Computed values

ωB97M-V/SMD//B3LYP-D4 predicts that the second transition state in the aqueous oxidation of the Si-Ge bond of SiH3-GeH3 (a cluster model of SiGe) by H2O2 with NH3 (3 further explicit waters, etchant at 1 mol/L, its parts already together, multistep oxidation; at this point: Ge-O forms, Si-Ge breaks, O-O breaks and H transfer) has a Wiberg index of the scissile Si–Ge bond to the leaving group of 0.62, a q_IAO(central Si) of 0.74 e and an IAO charge on the leaving Ge of 0.05 e.

ωB97M-V/SMD//B3LYP-D4 gives the first transition state in the aqueous cleavage of the Si-Ge bond of SiH-Ge at a corner of a ten-atom cage cut from silicon and capped with H, as on a (111) face, with Si elsewhere (a cluster model of SiGe) by water (3 further explicit waters, in pure water, associative path; at this point: Si-O forms and 2 H transfers) a Wiberg index of the scissile Si–Ge bond to the leaving group of 0.40, a q_IAO(central Si) of 0.53 e, an IAO charge on the leaving Ge of -0.26 e and a Wiberg bond order (WBO) of the forming silicon–oxygen bond of 0.50.

ωB97M-V/SMD//B3LYP-D4 gives Si(GeH3)(SiH3)(OH)-GeH3(aq) (reactant, before attack at the bond written as a dash) a Wiberg index of the scissile Si–Ge bond to the leaving group of 0.94, a q_IAO(central Si) of 0.59 e, an IAO charge on the leaving Ge of 0.19 e, an E(HOMO) of -9.068 eV and a LUMO energy (may be a diffuse state) of 0.810 eV.

ωB97M-V/SMD//B3LYP-D4 predicts that TS2 for the aqueous HO2⁻ oxidation of the Si-Ge bond in the Si(GeH3)(OH)2-GeH3 cluster model of SiGe (2 further explicit waters, etchant at 1 mol/L, multistep oxidation; at this point: Ge-O forms, Si-Ge breaks, O-O breaks and H transfer) has a Wiberg index of the scissile Si–Ge bond to the leaving group of 0.57, a q_IAO(central Si) of 1.35 e and an IAO charge on the leaving Ge of 0.01 e.

ωB97M-V/SMD//B3LYP-D4 predicts that the aqueous-phase first transition state for Si-Ge bond cleavage of SiH2(OH)-GeH3, a SiGe cluster model, by OH⁻ in the presence of N(CH3)4⁺ (3 further explicit waters, etchant at 1 mol/L, its parts already together, associative path; at this point: Si-O forms and H transfer) has a Wiberg index of the scissile Si–Ge bond to the leaving group of 0.93, a q_IAO(central Si) of 0.91 e, an IAO charge on the leaving Ge of 0.14 e and a Wiberg bond order (WBO) of the forming silicon–oxygen bond of 0.28.

ωB97M-V/SMD//B3LYP-D4 predicts that the second transition state in the aqueous cleavage of the Si-Ge bond of SiH2(OH)-GeH3 (a cluster model of SiGe) by HF2⁻ with NH4⁺ (3 further explicit waters, etchant at 1 mol/L, its parts already together, associative path; at this point: Si-Ge breaks) has a Wiberg index of the scissile Si–Ge bond to the leaving group of 0.15, a q_IAO(central Si) of 1.40 e and an IAO charge on the leaving Ge of -0.39 e.